RPA@r2SCAN run on Pt2MgGa2 [Cm] finished: energy of mixing from Pt2Mg3 and Pt2Ga3 in the P-3m1 structure = -48.23 meV/atom